Gd-doped m-HfO$_2$ (P21/c), 6.25 cat% Gd, with 1.56% compensating O vacancies, epitaxially strained to the (111) plane of the polar phase at +3% biaxial strain, in its own lowest-energy orientation, single Hf$_{30}$Gd$_2$O$_{63}$ SQS
functional: r²SCAN+rVV10
remark: not checked against measurements
energy relative to the polar o-phase (Pca2_1) film: -35.8 meV per formula unit